formula	space group	system	method	refractive index at 589 nm (for photon energies below the direct gap)	double refraction at 589 nm (if that is longer than the direct-gap wavelength)
wurtzite magnesium sulphide	-	gap: HSE06, wavelength: 589, thickness: 500	r2SCAN with independent particles and HSE06's gap, at 589 nm	2.02	0.017
NaMnF3	Fddd	gap: HSE06, wavelength: 589, thickness: 500	r2SCAN+U with independent particles and HSE06's gap, at 589 nm	1.39	0.015
NaBO2	R-3c	gap: HSE06, wavelength: 589, thickness: 500	r2SCAN with independent particles and HSE06's gap, at 589 nm	1.55	0.101
LiGaS2	Pna21	gap: G0W0, wavelength: 589, thickness: 500	r2SCAN+rVV10 with independent particles and G0W0's gap, at 589 nm	2.15	0.016
K2HfS3	C2/m, No. 12	gap: HSE06, wavelength: 589, thickness: 500	r2SCAN with independent particles and HSE06's gap, at 589 nm	2.35	0.108
Si	P6122	gap: HSE06, wavelength: 589, thickness: 500	r2SCAN with independent particles and HSE06's gap, at 589 nm	3.54	0.031
Sr3Ca3P4	P3m1	gap: HSE06, wavelength: 589, thickness: 500	r2SCAN with independent particles and HSE06's gap, at 589 nm	2.75	0.063
vacancy-ordered double perovskite Rb2HfBr6	-	gap: HSE06, wavelength: 589, thickness: 500	r2SCAN+rVV10 with independent particles and HSE06's gap, at 589 nm	1.93	0.000
NaMg2PBr2	P-3m1, No. 164	gap: G0W0, wavelength: 589, thickness: 500	r2SCAN+rVV10 with independent particles and G0W0's gap, at 589 nm	2.04	0.112
C8H6O4S2	P-1	gap: HSE06, wavelength: 589, thickness: 500	r2SCAN+D4 with independent particles and HSE06's gap, at 589 nm	2.04	0.709
(POCl3)(Cl2)	Pc, No. 7	gap: HSE06, wavelength: 589, thickness: 500	r2SCAN+D4 with independent particles and HSE06's gap, at 589 nm	1.68	0.162
(C4H6O2)(Br2)	P-1, No. 2	gap: HSE06, wavelength: 589, thickness: 500	r2SCAN+D4 with independent particles and HSE06's gap, at 589 nm	1.95	0.856